First-principles data

Calculations on PtRhCo4Ni2Al8 [I4/mmm] with LAK yield a magnetic moment of 0.21 μB per atom.
Calculations on Fe3InC [Pm-3m] with LAK yield a magnetic moment of 1.33 μB per atom.
Calculations on the (11-20) surface of CoAg [R-3m] (4.0 Å film) with PBE yield a magnetic moment of 0.93 μB per atom.
Calculations on Bi2MnSe2Te2 [R3m] with vdW-DF yield a magnetic moment of 0.71 μB per atom.